Computed values

compound	symmetry	method	volume [Å³/atom]
IrWO5	Pnma	r2SCAN+rVV10	14.4
Na4CdO3	Imm2	r2SCAN+rVV10	14.8
FeRuPt2	I4/mmm	r2SCAN	14.2
LuGa3O6	P2_1/c	r2SCAN+rVV10	10.3